Within PBEsol, CaMgMn2Bi4 (space group #25) (at p = 6 GPa) is found to have an atomic volume of 22 A^3/atom.
ordered PdGe0.5Si0.5 (space group #11) was studied in optB88-vdW, where its N(E) within ~0.2 eV of EF equals 0.308 states/eV per atom.
HfTa3C4 (space group #221) (at p = 7.5 GPa) was studied in PET-OMAD-S (machine-learned potential), where its atomic volume equals 11 A^3/atom.
Within AM05, VSSe (space group #156) is found to have a theoretical Eg of 0.0 eV.
Within MACE-MPA-0 (machine-learned potential), SnSeO5 (space group #62) is found to have a minimum optical phonon frequency ω_min at the Γ point (imaginary modes negative) of -118.4 cm^-1.
A nanosheet of ordered Sn0.5Ge0.5Se (in-plane strain: +4.5%, biaxial) was studied in LDA, where its IP equals 5.3 eV.
Within PBEsol, Fe3CoNi8 (space group #47) ((001) plane strained biaxially by -3.6%) is found to have an atomic volume of 10 A^3/atom.
Within PBE, ordered CdSe0.25S0.75 (space group #215) is found to have a theoretical min. direct gap of 0.975 eV.